Calculated properties

compound	space group	system	theory	remark	result
trisilylamine adsorbed on hydroxylated β-Ga2O3(010), with 5.8 terminal OH and 5.8 bridging OH per nm²	-	molecularly adsorbed at 0.73 per nm²	r2SCAN+rVV10	not checked against measurements	adsorption energy (negative if bound) -0.78 eV
Rh	Fm-3m, #225	substitutional-interstitial Cl-O pair (Cl on the Rh site), 108-site supercell, pair distance 3.10 Å, no shared host neighbors, O coordinated to 4 Rh	PBEsol on rescaled r2SCAN geometries	not checked against measurements; the interaction reaches far, so further shells and periodic images may matter	binding energy (positive if they attract) 0.287 eV
bare RuO2(110) surface	-	ordered monolayer of the amine C18H39N (R-NH2 → RNH2*, R = octadecyl), 2.55 × 10¹⁴ molecules/cm², 1 per cell	rev-vdW-DF2	this kind of calculation missed its lab check; r2SCAN+rVV10's magnetism here may be an artefact; such changes were mostly too negative; without spin, though the layer may be magnetic	change in work function on coating -1.78 eV
a-GaZnO (Ga:Zn = 1:1)	-	O atom (neighbours Ga at 1.91 Å (which has 4 O), Ga at 1.92 Å (4 O), Ga at 1.98 Å (4 O); 2.19 Å from the defect) at an O vacancy (charge +2; the missing O was bonded to 3 Ga; nearest metals Ga at 1.8 Å, Ga at 1.8 Å, Ga at 2.3 Å, Zn at 3.3 Å and Zn at 3.4 Å)	HSE06 on r2SCAN geometries	such values missed their lab check; a learned potential made the glass; includes a lasting rearrangement of the glass	quadrupole coupling C_Q of ¹⁷O 6.26 MHz; field-gradient asymmetry η 0.47
gas-phase formation of SiH2ISiCl3 and HI from SiH2I2 and SiHCl3 by silylation	-	-	ωB97X-D3(BJ)	-	reaction entropy at 298 K and 1 bar -11.2 J/(mol K); zero-point contribution to the reaction enthalpy -9.0 kJ/mol
amorphous In-Ga oxide (In:Ga = 2:1)	-	O atom (neighbours Ga at 1.90 Å (which has 5 O), Ga at 1.99 Å (4 O), In at 2.13 Å (6 O), In at 2.43 Å (6 O); 2.79 Å from the defect) at an O vacancy (charge +2; the missing O was bonded to 1 In and 2 Ga; nearest metals Ga at 2.3 Å, Ga at 2.4 Å, In at 2.4 Å, Ga at 3.1 Å and Ga at 3.1 Å), 1 eV broadening, energy scale calibrated to ZnO's measured peak	r2SCAN with a full core hole	such values missed their lab check; a learned potential made the glass; the structure isn't a minimum in HSE06; includes a lasting rearrangement of the glass	onset of the O K-edge absorption (where the cross-section reaches 0.25 Mb) 531.44 eV; centroid of the O K-edge absorption (over 528 to 548 eV) 538.88 eV; peak energy of the O K-edge absorption (1st of 4 peaks) 532.6 eV; peak energy of the O K-edge absorption (2nd of 4 peaks) 534.5 eV; peak energy of the O K-edge absorption (3rd of 4 peaks) 540.5 eV; peak energy of the O K-edge absorption (4th of 4 peaks) 546.9 eV
reaction intermediate of Si–O bond cleavage by H2F3⁻ ions in water for Si(OSiH3)(CH3)2-OSiH3, a molecular cluster representing low-k SiCOH	-	3 further explicit waters, etchant at 1 mol/L, associative path; at this point: adduct	ωB97M-V/SMD//B3LYP-D4	-	Si-O Wiberg bond order (bond to the leaving group) 0.34; intrinsic atomic orbital charge on the central Si 1.70 e; intrinsic atomic orbital charge on the leaving O -0.90 e; Si-F Wiberg bond order (new bond) 0.44
Si40C44H60 model of a-SiC:H at 42 at% H	-	reaction Si-CH3 + HBr → Si-Br + CH4 of one molecule with one Si-CH3 bond, one low-TS site: 1.87 Å Si–C bond, target Si with 1 H and 3 C nearest neighbours, departing C with 3 H and 1 Si nearest neighbours at angles of 107°, 112° and 114° to the bond	transition-state theory on r2SCAN+rVV10	not checked against measurements; the glass is a bond-switching model; a higher saddle may lie on the way; no tunnelling or back reaction	log10 of the prefactor in s⁻¹ (including the zero-point term, 25 °C) 13.2; log10 of the rate constant in s⁻¹ (once the molecule is beside the bond, 400 °C) 7.9; log10 of the rate per bond in s⁻¹ (in equilibrium with the gas at 1 bar, 400 °C) -0.2; log10 of the prefactor in s⁻¹ (including the zero-point term, 400 °C) 13.1; log10 of the rate constant in s⁻¹ (once the molecule is beside the bond, 900 °C) 10.0; log10 of the rate per bond in s⁻¹ (in equilibrium with the gas at 1 bar, 900 °C) 2.6
c-Si	-	nearest-neighbor Zn_Si–Cr_i pair, charge +1, spin 3/2, about C3v symmetry, nucleus: Si with 3 Si at 2.36 Å, 1 Zn at 2.55 Å and 1 Cr at 2.61 Å, 2.61 Å from the atom with the most spin, mean of 3 alike	DFT-HSE06	may be spin-contaminated; the isotropic part lacks core polarization	isotropic ²⁹Si hyperfine coupling a 28.9 MHz; axial ²⁹Si hyperfine coupling b (A∥ = a + 2b) 6.45 MHz
H transfer to the surface (SiH2I2* → SiHI2* + H*) on the Si-terminated NbSi2(10-12) slab with a preadsorbed Br layer of 6.5 atoms nm⁻²	-	A = 1.53 nm²	optB88-vdW//rev-vdW-DF2	the same calculation in rev-vdW-DF2 missed its lab check on clean surfaces' barriers; the surface itself rearranges; the layer rearranges into a higher form than its reference, and a lower one may exist; the barrier may be far too high, as the top wasn't joined to the reactant; no saddle, as the path falls straight to the products	energy of the proposed path's top above the adsorbed reactant 1.37 eV; energy of the proposed path's top above the separately adsorbed products 1.04 eV; energy of the proposed path's top relative to the gas-phase reactant 0.76 eV
iPr-amd ligand loss from adsorbed Al(iPr-amd)(C2H5), giving Al(C2H5)* + iPr-amd* on Al-terminated NiAl(100)	-	iPr-amd: N,N'-diisopropylacetamidinate	r2SCAN+rVV10//rev-vdW-DF2	this method puts whole depositions too far uphill	reaction energy (each species adsorbed separately) -0.42 eV
free-standing (111) slab of polar orthorhombic (Pca21) HfO2 with 5 cation layers	-	polar axis along c, 4 O replaced by NH on each surface per 45 Å² cell	r2SCAN+rVV10	not checked against measurements; includes the effect of the field from its faces' net charge	excess stress per face perpendicular to the cell's 7.11 Å edge (positive if tensile) 2.20 N/m; magnitude of the shear excess stress per face along the cell's 7.11 Å edge 0.26 N/m
AlN(0001) slab with three F adatoms per four first-layer Al atoms	-	surface Al atom (bonded to F and 3 N; 1.7 Å below the adsorbate-free surface's top heavy atom; one of 2 alike) beside intact adsorbed ZrCl4, surface coverage 1.00 nm⁻²	PBEsol ΔSCF on r2SCAN+rVV10 geometries	its lab check passed, but had no case like this; the slab has an unscreened polarization field; the slab's own field lowers the top's lines by roughly 0.55 eV against the substrate's; a bond of the surface opens	core-level Al 2p3/2 binding-energy shift (relative to the substrate's own line) -0.32 eV
excess oxygen atom in a-NbN	-	results from individual cells averaged	DFT-r2SCAN	not checked against measurements; a most stable site has a host atom moved to another place, and a lower one may have been missed; a cell of the glass isn't fully settled; the settled glass's own saddles weren't calculated, which makes the barrier unsure; a learned potential made the glass	zero-point correction to the activation energy of diffusion -0.01 eV
initially bare monoclinic WO3(001), after adsorbing 1.8 HCl per nm²	-	removal of one surface atom as H2O(g), 1.08 nm² cell	HSE06//r2SCAN+rVV10	not checked against measurements; an upper bound	removal energy (at the easiest site found, with any ligands taken from the surface) 0.99 eV
diffusion of subsurface H toward the stepped Mo(321) surface	-	adsorbed hydrogen at 10.8 atoms per nm² (6 per cell), only the most loosely bound atom below the surface, moving from its most favorable site between 2.15 and 4.3 Å deep to the most favorable one at most 2.15 Å deep	BEEF-vdW on rescaled rev-vdW-DF2 geometries	not checked against measurements; not the effective barrier, as the route passes a lower minimum that would trap the atom	energy of the saddle point relative to the starting site (without zero-point energy) 0.31 eV
alpha-Al2O3	-	Hf_Al, in the q = -1 charge state	DFT-HSE06	-	on-site force constant of Hf (softest direction) 30.4 eV/Å²; on-site force constant of Hf (intermediate direction) 35.5 eV/Å²; on-site force constant of Hf (stiffest direction) 35.5 eV/Å²
amorphous In-Zn oxide (In:Zn = 1:2)	-	O atom (bonded to 4 In; 2.66 Å from the defect) at an O vacancy with one H 2.5 Å away (charge -1; as H on metal; the missing O was bonded to 1 In and 3 Zn; the metals nearest to the vacant site are In at 1.6 Å, Zn at 1.8 Å, Zn at 1.8 Å, Zn at 2.1 Å and In at 3.4 Å)	HSE06 on r2SCAN geometries	such values missed their lab check; a learned potential made the glass; it may ionize in a larger cell; metals trap two of the electrons, and in HSE06 such forms are almost never as stable as charge +1	quadrupole coupling C_Q of ¹⁷O -1.95 MHz
a-GaZnO (Ga:Zn = 2:1)	-	O atom (bonded to 1 Ga and 2 Zn; 3.48 Å from the defect) (the lower in coupling of 2 such) at interstitial H (charge -1; as a hydroxyl; nearest metals Zn at 2.3 Å, Ga at 2.4 Å, Ga at 2.5 Å, Ga at 2.7 Å and Ga at 2.8 Å)	DFT-r2SCAN	such values missed their lab check; a learned potential made the glass; metals trap two of the electrons; includes a lasting rearrangement of the glass	quadrupole coupling C_Q of ¹⁷O 3.68 MHz; field-gradient asymmetry η 0.35
AlTi2N	P6_3/mmc, #194	Ca_Al	PBEsol on r2SCAN geometries	not checked against measurements	solution energy (against bulk Ca and bulk Al) 2.78 eV
intermediate in the gas-phase formation of WH(O)2Cl and Al(CH3)2Cl from WO2Cl2 and AlH(CH3)2 via ligand exchange	-	spin singlet, original and newly formed bonds coexisting	r2SCAN-D4//ωB97X-D3(BJ)	not checked against measurements	enthalpy at 298 K relative to the separated reactants -106.5 kJ/mol
polar orthorhombic (Pca21) ZrO2 with N on 3.12% of the anion sites and compensating vacancies on 1.56% of the O sites	-	clamped to the polar phase's (111) plane at -2% biaxial strain, in its own lowest orientation, Zr32O61N2 cell	r2SCAN+rVV10	-	effective coordination number of Zr 6.7; mean bond length of Zr 2.133 Å; effective coordination number of O 3.4; mean bond length of O 2.133 Å; effective coordination number of N 3.9; mean bond length of N 2.121 Å
NiSi	Pnma, #62	MnP prototype, b < a < c setting, uniaxial deformation normal to the (001) plane, in-plane lattice fixed	DFT-r2SCAN	not checked against measurements; approximate; only a few wavevectors were tested	true stress at the first instability (an elastic one) 19.3 GPa; engineering tensile strain at the first instability 11.3 %
Cl transfer to the surface (Al(CH3)2Cl* → Al(CH3)2* + Cl*) on the Al-terminated Al3Ta(110) slab with a preadsorbed Ta layer of 17.9 atoms nm⁻²	-	A = 1.4 nm²	optB88-vdW//rev-vdW-DF2	the same calculation in rev-vdW-DF2 missed its lab check on clean surfaces' barriers; a bond is so stretched that an adsorbate may be little more than its pieces; an adsorbed state may be short-lived; it may split as it lands; no saddle was found on the path	energy of the proposed path's top above the adsorbed reactant 0.25 eV
InAl3P4	P-43m	interstitial Fe, an ordered alloy	DFT-HSE06	-	distance from the Fe atom to its nearest neighbour, P (charge +2) 2.34 Å; distance from the Fe atom to its nearest neighbour, P (charge +1) 2.30 Å; distance from the Fe atom to its nearest neighbour, P (charge 0) 2.31 Å
MoSi2(110) surface step SiBr2I(a) → SiBrI(a) + Br(a) (tetragonal phase, Mo/Si-terminated)	-	-	r2SCAN+rVV10//rev-vdW-DF2	the same calculation in rev-vdW-DF2 missed its lab check	activation barrier from the adsorbed reactant 0.09 eV
a-InGaO (In:Ga = 1:5)	-	Ga atom (bonded to 5 O; 3.57 Å from the defect) at interstitial H (charge +1; as a hydroxyl; nearest metals Ga at 2.5 Å, In at 2.6 Å, Ga at 2.6 Å, Ga at 2.7 Å and In at 2.8 Å)	DFT-r2SCAN	not checked against measurements; a learned potential made the glass; without the cell's charged background, about 0.2 eV higher per unit of positive charge; with the core hole its sign may differ	initial-state Ga 1s binding-energy shift (relative to its element's mean in the defect-free film) 0.11 eV; initial-state Ga 1s binding-energy shift (relative to the same atom without the defect) 0.06 eV
adsorbed CCHCHCC on Ir(100)	-	-	optB88-vdW//rev-vdW-DF2	the same calculation in rev-vdW-DF2 missed its lab check	formation energy (against CH4(g) and H2(g)) 5.08 eV
quartz (SiO2)	P3_221, #154	nearest-neighbor S_O–O_i pair, charge +1, spin 1/2, about C1 symmetry, nucleus: O with 2 Si at 1.61 to 1.62 Å, 3.2 Å from the atom with the most spin	r2SCAN on HSE06 geometries	-	quadrupole coupling eQVzz/h of ¹⁷O -5.08 MHz; net spin on the atom (in its Voronoi cell) 0.017 electrons
diffusion of the pair of substitutional Sn and a vacancy on Si sites along the (114)[1-10] symmetric tilt grain boundary in C11b WSi2	-	-	DFT-PBEsol	not checked against measurements	migration barrier (along [1-10]) 2.92 eV; migration barrier (along [22-1]) 3.67 eV
ferroelectric NbLiO3	-	Re_Li	G0W0 from r2SCAN + r2SCAN relaxation energies	spin-orbit coupling matters here, and is left out; less sure for a partly filled d or f shell; an unsure finite-size correction; the host's gap is unsure; not converged with the cell's size; not checked against measurements	transition level above valence band (+6/+5) 1.95 eV
Al3GaP4	P-43m, #215	Nb_Ga, chemically ordered alloy	G0W0 from r2SCAN + r2SCAN relaxation energies	less sure for a partly filled d or f shell; not converged with the cell's size; not checked against measurements	transition level above valence band (+2/+1) 0.59 eV